Formula	Symmetry	System	Theory	Average Ir 4f7/2 core-electron binding energy (CEBE) in the core-hole approach [eV]	Largest Ir 4f7/2 core-level shift between any two sites [eV]
Gd2MgIr2	Immm	element: Ir	r²SCAN, with a core hole	59.54	0.00